Computed values

The recoil ejection of Ir from the surface of pristine Ir(111) (kick at 25° to the outward normal, random open azimuth, to the outermost Ir (tied to the surface by 9 Ir-Ir bonds), 0.76 nm² in-plane cell, 0 K) was studied in r²SCAN, where its mean length of its Ir-Ir bonds to the surface (before the kick) equals 2.70 Å, its Bader charge of the kicked Ir (before the kick) equals -0.06 e and its mean Bader charge of the Ir bonded to it (before the kick) equals -0.02 e.